DFT results

When the (211) facet of Ni27 Si26 Y1 [No. 221] (non-spin-polarized) is calculated with r2SCAN (remark: perhaps lowered by a distortion), the surface energy is 0.54 J/m².
When the (021) facet of ordered AgTe0.5S1.5 [No. 9] is calculated with r2SCAN+rVV10, the surface energy is 0.40 J/m².
We ran r2SCAN on the (105) facet of Bi1 O2 Zr2 [No. 139] and found that its surface energy is 0.94 J/m².
We ran r2SCAN on the (211) facet of Bi1 Pt1 Ti6 [No. 200] and found that its surface energy is 1.77 J/m².
When the (01-2) facet of Lu4 O12 Zr3 [No. 2] is calculated with r2SCAN, the surface energy is 1.07 J/m².
When the (121) facet of In4 La1 [No. 74] is calculated with r2SCAN, the surface energy is 0.67 J/m².
When the (100) facet of Ni7 Pd1 Si8 [No. 2] (non-spin-polarized) is calculated with r2SCAN, the surface energy is 1.77 J/m².
We ran r2SCAN+rVV10 on the (100) facet of O1 Sc1 Y3 [No. 221] and found that its surface energy is 1.17 J/m².
We ran r2SCAN on the (0001) facet of As1 Ce1 Cu1 H1 [No. 164] and found that its surface energy is 1.34 J/m².
When the (010) facet of In1 Lu15 O16 Se8 [No. 8] is calculated with r2SCAN, the surface energy is 1.09 J/m².
When the (100) facet of Ag4 Ba1 Ga2 [No. 65] is calculated with r2SCAN, the surface energy is 0.86 J/m².
We ran r2SCAN+rVV10 on the (101) surface of SrAuGa [Pnma] and found that its surface energy is 0.72 J/m².
When the (221) surface of Gd3AlO6 [Cmc21] is calculated with r2SCAN (remark: may be polar), the surface energy is 1.26 J/m².
We ran r2SCAN+rVV10 on the (100) facet of Mn1 Rh3 [No. 221] and found that its surface energy is 2.80 J/m².
We ran r2SCAN on the (0001) surface of CaSiTeO6 [P312] and found that its surface energy is 1.15 J/m².
We ran r2SCAN on the (10-10) facet of N1 Sn2 Ti6 [No. 164] and found that its surface energy is 1.52 J/m².
When the (311) facet of Be2 Cu1 Ru1 [No. 123] is calculated with r2SCAN, the surface energy is 2.82 J/m².
When the (311) facet of Cu1 Sc1 Zn1 [No. 38] is calculated with r2SCAN, the surface energy is 1.58 J/m².
We ran r2SCAN on the (001) facet of B1 Pr1 Pt3 [No. 99] and found that its surface energy is 1.43 J/m².
When the (010) facet of Cu1 In1 S5 Zn3 [No. 1] is calculated with r2SCAN, the surface energy is 0.46 J/m².
When the (10-11) surface of Cu3TaSe3S [R3m] is calculated with r2SCAN (remark: may be polar), the surface energy is 0.65 J/m².
When the (001) surface of CePd2Sn2 [P21/m] is calculated with r2SCAN, the surface energy is 1.23 J/m².
When the (302) facet of Hf1 O1 Zr1 [No. 14] is calculated with r2SCAN, the surface energy is 2.04 J/m².
When the (001) facet of Ba1 Ge3 Pd1 [No. 107] is calculated with r2SCAN, the surface energy is 0.89 J/m².
We ran r2SCAN on the (0001) facet of As2 Cd1 O6 [No. 162] and found that its surface energy is 1.03 J/m².
When the (011) facet of B4 Sc1 W1 [No. 71] is calculated with r2SCAN, the surface energy is 2.40 J/m².
We ran r2SCAN on the (0001) facet of Ca1 O6 Ru2 [No. 162] and found that its surface energy is 0.86 J/m².
When the (112) facet of Co1 Fe3 [No. 123] is calculated with RPBE, the surface energy is 2.34 J/m².
We ran r2SCAN on the (131) facet of Ca1 Ir1 Si2 [No. 63] and found that its surface energy is 1.25 J/m².
We ran r2SCAN+rVV10 on the (110) facet of stannite-type Cu2HgSnTe4 and found that its surface energy is 0.47 J/m².
When the (210) facet of B2 ScAl [No. 221] is calculated with r2SCAN, the surface energy is 1.56 J/m².
When the (01-13) surface of LiSrPd2As2 [P-3m1] is calculated with r2SCAN, the surface energy is 0.74 J/m².